r2SCAN+rVV10 predicts that a PbZr0.5Ti0.5O3(001) thin-film capacitor (polar tetragonal P4mm phase) with Ir-terminated IrAl(001) electrodes at zero bias (short circuit) (16 cation planes thick, ending in (Zr,Ti)O2 below and PbO above, ordered alloy, CsCl-type IrAl strained to fit the film, abrupt single-domain model, polarized toward the top interface, at the interface that the polarization points away from) (remark: not checked against measurements; the electrode is strained by up to 5.7%) has an interfacial separation (outermost film cations to first electrode plane) of 2.39 Å, a buckling of the first electrode layer of 0.01 Å, a Bader charge summed over the near half of the electrode, per interface area of 2.51 e/nm², an average Bader charge of the film's outermost O atoms of -1.17 e and a maximum O–cation rumpling at the film's termination (positive for O outward) of 0.34 Å.
r2SCAN with semicore states predicts that an O atom (bonded to 3 Ga at 1.84 to 2.07 Å) in amorphous Ga-Zn oxide (Ga:Zn = 5:1) (defect-free, quenched sample 7) (remark: such values missed their lab check; a learned potential made the glass) has a ¹⁷O quadrupole coupling constant (C_Q) of 5.17 MHz.
r2SCAN+rVV10 gives ferroelectric orthorhombic (Pca2_1) ZrO2 with 3.12% uncompensated oxygen vacancies (per O site) ((001) film at -2% biaxial strain, Zr32O62 cell, uniform polarization reversal with the polar and spacer layers swapping roles) (remark: not checked against measurements; an electronic state is unsure) an energy difference between the reversed and initial states at fixed dopant positions of 9.5 meV per formula unit and a spontaneous polarisation along c, taken as half the switched charge of 61.4 μC/cm2.
hybrid DFT (HSE06) gives interstitial vanadium in zinc blende GeSi (an ordered alloy, charge 0, spin 1/2, about C3v symmetry, nucleus: V with 4 Si at 2.42 to 2.53 Å and 6 Ge at 2.78 to 2.85 Å, part of the defect and with the most spin) (remark: transition-metal guests' couplings missed their lab check; the ground state is unsure; the orbital term is left out, and may be large) a weakest principal component of the vanadium-51 hyperfine coupling of -46.7 MHz, an intermediate-magnitude principal value of the ⁵¹V hyperfine tensor of -149 MHz, an A(⁵¹V) principal value (largest in magnitude) of -149 MHz and a core spin-polarization contribution to A_iso(⁵¹V) of -289 MHz.
RPBE//rev-vdW-DF2 gives HI on CO-precovered Ir(111) (7.8 CO/nm²) (1.03 nm² cell) (remark: the same calculation in rev-vdW-DF2 missed its lab check on clean surfaces; the layer rearranges into a higher form than its reference, and a lower one may exist; an adsorbed state may be short-lived) an E_ad (negative = bound) of 0.71 eV and a weakening of adsorption relative to the clean surface (positive if weaker) of 0.79 eV.
r2SCAN ΔSCF on r2SCAN+rVV10 geometries predicts that a C atom (bonded to 3 H and C; one of 4 alike) of intact adsorbed Hf(OEt)4 on amorphous Al2O3 with 7.2 OH per nm² (coverage 0.45 per nm²) (remark: not checked against measurements; one small patch, and a learned potential made the glass; the surface is metastable, as it has a lower form; a bond of the surface opens) has a core-level C 1s binding-energy shift (relative to C bonded to 3 H and C in gaseous Hf(OEt)4) of -0.66 eV, an initial-state part of the C 1s shift (relative to C bonded to 3 H and C in gaseous Hf(OEt)4) of -0.12 eV and a final-state (screening) part of the C 1s shift (relative to C bonded to 3 H and C in gaseous Hf(OEt)4) of -0.54 eV.
r2SCAN+rVV10//rev-vdW-DF2 gives COOH adsorbed on Rh(211) precovered with hexafluoroacetylacetonate at 1.7 per nm² (1.78 nm² cell, hfac: hexafluoroacetylacetonate) (remark: the same calculation in rev-vdW-DF2 missed its lab check on clean surfaces; the layer has a lower arrangement that the search missed; the search may have missed a lower arrangement of the layer; the slab's lower magnetic state isn't used) a formation energy relative to H2O(g), CH4(g) and H2(g) of 0.80 eV.
DFT-LDA predicts that polar orthorhombic HfO2 (space group 29) with cation-site Ca at 6.25% and compensating O vacancies on 3.12% of the O sublattice ((001) film at +2% biaxial strain, one quasi-random Hf30Ca2O62 cell, uniform polarization reversal through the tetragonal structure) (remark: not checked against measurements) has a ferroelectric switching barrier of 51.8 meV per formula unit, an energy difference between the reversed and initial states at fixed dopant positions of 31.5 meV per formula unit and a spontaneous polarisation along c, taken as half the switched charge of 42.3 μC/cm2.
DFT (r2SCAN) gives Bi substituting for As at an undissociated screw dislocation in AsGa (F-43m, No. 216) (Burgers vector 1/2⟨110⟩, line along ⟨110⟩, core structure: glide set, reconstructed with a double period, one defect per 16.0 Å of line) (remark: this method missed its lab check in Si) a defect–dislocation interaction energy at defect charge q = 0, with attraction counted as positive of 0.52 eV.
hybrid DFT (HSE06) gives migration of the C interstitial in zircon-type HfO4Si (path: the lowest for long-range travel along one line, charge +4) (remark: not checked against measurements) an E_mig of 2.07 eV.
DFT (r2SCAN) predicts that Au (Fm-3m) (in tension along [111], other stresses relaxed) (remark: past the first instability in r2SCAN) has a separation of the neighboring gold atoms pulled apart most under tensile loading to 5% strain of 2.998 Å.
PBEsol on HSE06 geometries gives a defect pair of substitutional Ti on the Zr site and substitutional Y on the Zr site in monoclinic O2Zr (P2_1/c, No. 14) (charge 0, spin 1/2, about C1 symmetry, nucleus: Zr with 7 O at 2.01 to 2.35 Å, 2.19 Å from the atom with the most spin) (remark: a lower, rearranged state exists) an e²qQ/h (⁹¹Zr) of -37.1 MHz and an atomic spin population (Voronoi partitioning) of -0.011 electrons.
DFT-LDA predicts that Zr-site co-substituted SrZrO3 perovskite (1 Sc + 1 Nb, 8-f.u. cell) (lowest arrangement found, stress-free, space group P-1) (remark: not checked against measurements) has a calculated band gap of 3.0 eV.
DFT (r2SCAN) predicts that H interstitial in an amorphous In-Si mixed oxide (In:Si = 14:1 by moles of metal) (152-atom sample no. 1) (remark: a learned potential made the glass; not checked against measurements) has a ⟨E⟩ over all O sites minus E of the most stable configuration found, charge state +1 of 0.86 eV and a SD of the energy over all O sites, q = +1 of 0.40 eV.
rev-vdW-DF2 on r2SCAN+rVV10 geometries predicts that the reaction Si-O + NH3 → Si-NH2 + H-O of one molecule with one Si-O bond in glassy TiSi2O6 (lowest found in a search over such bonds) (remark: the same calculation in r2SCAN+rVV10 missed its lab check on reaction energies; a learned potential made the glass; the search is unsure in glasses with a metal; includes a lasting rearrangement of the glass) has an overall reaction energy from the free gas molecule and guest-free glass to the product (negative if downhill) of -0.55 eV.
hybrid DFT (HSE06) gives substitutional P on the O site in OZn (net spin 1 μB at charge +4 and 0 μB at charge +3) (remark: it has rearranged away from the named sites; one charge is never the lowest (negative U); the same atoms are lower as another defect; an unsure charge correction) a ΔQ (+4/+3) of 9.47 amu^½ Å and a maximum ionic displacement between the +4 and +3 charge states of 1.00 Å.
rev-vdW-DF2 predicts that the reaction TaH(NH2)Cp2* → TaHCp2* + NH2* on N-terminated ε-TaN(10-11) (remark: this method puts whole depositions too far uphill; an adsorbate's ring lies on the surface, and has nearly left its metal) has a reaction energy for separately adsorbed reactants and products of -1.23 eV.
rev-vdW-DF2 predicts that the Sb_5 cluster on α-cristobalite SiO2(101) (2.4 OSiMe3/nm², 2.4 OH/nm²) (lowest form found, unreacted with the surface) (remark: the same calculation in r2SCAN+rVV10 missed its lab check; an atom lies within the surface; includes the cost of raising sunken adatoms to the surface) has a cluster binding energy per atom vs. separated adatoms on the surface (positive = bound) of 2.14 eV.
LAK on r2SCAN geometries gives an O vacancy holding one H (charge 0; with one electron trapped on metals) in amorphous oxide with a metal composition of In:Ga:Zn = 2:1:2 (remark: not checked against measurements; a learned potential made the glass; such forms are almost never the stable ones; some sites may ionize in a larger cell; some sites have a separate and much higher structure than the next lower charge's) a σ of the entire EPR pattern (In, Ga and H hfs), avg. of 12 sites of 349.8 mT, a narrowest overall EPR linewidth (standard deviation) from In, Ga and H hyperfine interactions across 12 sites of 60.5 mT, an rms width of the whole ESR spectrum from In, Ga and H hyperfine splittings (largest of 12 sites) of 713.5 mT and a 1σ spread of ΔB_rms for the full ESR pattern from In, Ga and H hyperfine splittings (12 sites) of 236.5 mT.
RPBE on r2SCAN geometries predicts that dissolved Nb in W2C (P-31m) (rich limits set by the pure elements or spontaneous vacancies, ignoring other compounds) (remark: the same calculation in r2SCAN missed its lab check) has an activation energy for W-vacancy-mediated diffusion at equilibrium under W-rich conditions, referenced to the most stable site of 4.37 eV and a Q (V_W mechanism, equilibrium, C-rich, from the most stable site) of 4.32 eV.
r2SCAN with HSE06 band edges gives substitutional I on the P site in B3 AlP (in the growth that favours it most, with chemical potentials relative to the elements of -1.06 eV for I and -1.49 eV for P) (remark: not converged with the cell's size; not checked against measurements) a formation energy at the VBM for charge state +2 of -0.82 eV, a formation energy at the VBM for charge state +1 of 1.08 eV, a formation energy at the VBM for charge state 0 of 3.21 eV and an E_form (E_F at midgap) of 1.47 eV.
r2SCAN with a full core hole gives an O atom (neighbours Ga at 1.88 Å (which has 4 O), In at 2.03 Å (5 O), In at 2.11 Å (3 O); 3.15 Å from the defect) at an O vacancy (charge 0; the missing O was bonded to 1 In and 2 Ga; nearest metals In at 1.6 Å, Ga at 1.6 Å, Ga at 2.5 Å, Ga at 3.3 Å and Ga at 3.6 Å) in amorphous InGaZnO4 of low density (4.75 g/cm³) (1 eV broadening, energy scale calibrated to ZnO's measured peak) (remark: such values missed their lab check; a learned potential made the glass; includes a lasting rearrangement of the glass) an E_onset (O K-edge, σ = 0.25 Mb) of 531.37 eV, an E_centroid (O K-edge XAS, 528–548 eV) of 538.58 eV, a position of the 1st of 4 absorption peaks at the O K edge of 533.7 eV, an O K-edge NEXAFS peak energy (2nd peak out of 4) of 536.6 eV, an O K-edge XAS peak energy E_peak (3rd of 4) of 541.5 eV and an O K-edge XANES peak energy (peak 4 of 4) of 544.9 eV.
PBEsol + Kubo-Greenwood gives atomic site-swapping disorder in Al3Ti (I4/mmm, No. 139) (D022 structure, long-range order parameter 0.00, where 1 is ordered and 0 random, begun with parallel moments, atoms at rest, averaged over directions) (remark: not checked against measurements; a cell changed shape, which a film might not allow; relaxed without spin) a ρ_0↑ (↑ = spin parallel to the starting moments) of 230 μΩ cm and a single-spin-channel residual resistivity ρ_0 (spin antiparallel to the initial magnetisation) of 230 μΩ cm.
r2SCAN+rVV10 on rescaled r2SCAN geometries predicts that C at a vacancy trap on the B sublattice of B2Ti (P6/mmm, No. 191) (C next to 3 B, including the vacancy's formation, C taken from diamond, removed B referred to the pure element) (remark: not checked against measurements) has an E_sol (no ZPE) of 1.49 eV.
DD-r2SCAN gives a defect pair of substitutional Zn on the Al site and an Al monovacancy in AlN (net spin 2 μB at charge 0 and 3 μB at charge -1) (remark: the spin is unsure; may be a broken-symmetry spin state; such values missed their lab check) a relaxation energy in charge state 0, from the equilibrium geometry of charge state -1 of 0.74 eV, a mean number of phonons emitted (Huang–Rhys factor) on relaxing in charge state 0 from the charge -1 geometry of 12, an energy of the effective phonon mode at charge 0, 1D configuration coordinate for the 0/-1 transition of 55 meV, a relaxation energy in charge state -1, from the equilibrium geometry of charge state 0 of 0.56 eV, a mean number of phonons emitted (Huang–Rhys factor) on relaxing in charge state -1 from the charge 0 geometry of 8.7 and an energy of the effective phonon mode at charge -1, 1D configuration coordinate for the 0/-1 transition of 52 meV.
r2SCAN with half a core hole predicts that an O atom (of a hydroxyl; neighbours Ga at 1.88 Å (which has 4 O), Ga at 1.88 Å (4 O); H at 1.015 Å; 1.01 Å from the defect) at interstitial H (charge +1; as a hydroxyl; nearest metals Ga at 2.4 Å, Ga at 2.6 Å, Zn at 2.6 Å, Ga at 2.6 Å and Zn at 3.2 Å) in amorphous gallium zinc oxide with an atomic Ga:Zn ratio of 2:1 (1 eV broadening, energy scale calibrated to ZnO's measured peak) (remark: not checked against measurements; a learned potential made the glass) has a peak absorption cross section at the oxygen K edge (1st peak out of 2) of 1.12 Mb and an O K-edge absorption cross section at the 2nd of 2 peaks of 1.58 Mb.
r2SCAN ΔSCF on r2SCAN+rVV10 geometries gives a surface Co atom (bonded to 9 Co, and to S of the adsorbate; 0.1 Å above the adsorbate-free surface's top heavy atom; one of 2 alike) beside intact adsorbed PhSH on Co(0001) (clean surface) (coverage 1.19 per nm²) (remark: its lab check passed, but had no case like this; at best metastable, as a reacted form is lower; about the mean of a spin-split line) a Co 2p3/2 CLS relative to the substrate component of -0.08 eV, a Co 2p3/2 core-level shift excluding final-state screening, relative to the same line of the substrate of -0.18 eV and a relaxation contribution to the Co 2p3/2 chemical shift with respect to the substrate peak of 0.10 eV.
DFT-LDA predicts that hexagonal wurtzite ZnO with 8.33% anion-site S doping (stress-free, Zn48O44S4 cell) (remark: not checked against measurements) has a low-frequency dielectric constant for E ⊥ c, clamped cell of 9.53 and a static k value along c at fixed strain of 10.45.
RPBE on rescaled r2SCAN geometries gives an isolated 2.95 nm thick (001) slab of AsNb (I4_1md, No. 109) (20 atomic layers, unlike faces with the top one Nb-terminated, with 8.3 N atoms/nm² adsorbed in an ordered layer on the top face) a Fermi-level DOS normalized per conductor atom of 0.254 states/(eV atom).
hybrid DFT (HSE06) predicts that substitutional Ti on the Sb site in BiSbTe3 (P2/m, No. 10) (an ordered alloy, with the pure elements as reservoirs) (remark: an unsure finite-size correction; a hybrid suits this metal reservoir poorly; not checked against measurements) has an E_form (E_F at midgap) of -1.78 eV, a stable charge state q at midgap E_F of 0.00 e, a formation energy at the VBM for charge state +1 of -1.85 eV and a formation energy at the VBM for charge state 0 of -1.78 eV.
rev-vdW-DF2 gives Al(CH3)F2* → AlF2* + CH3* on Pt(111) (remark: this method missed its lab check; a bond is so stretched that an adsorbate may be little more than its pieces) an E_a from the adsorbed reactant of 0.06 eV.
transition-state theory with Eckart tunneling on CCSD(T)//ωB97X-D3(BJ) predicts that the gas-phase proton-transfer reaction SiHCl2OH + H2O → SiHCl(OH)2 + HCl (remark: the same calculation in ωB97M-V missed its lab check on rates; part of the path wasn't followed, so the barrier may be higher) has a decadic logarithm of the reaction rate constant in cm³ per molecule per second at 100 °C in the high-pressure limit of -23.0, a decadic logarithm of the reaction rate constant in cm³ per molecule per second at 200 °C in the high-pressure limit of -21.1, a decadic logarithm of the reaction rate constant in cm³ per molecule per second at 300 °C in the high-pressure limit of -19.8 and a decadic logarithm of the reaction rate constant in cm³ per molecule per second at 400 °C in the high-pressure limit of -18.9.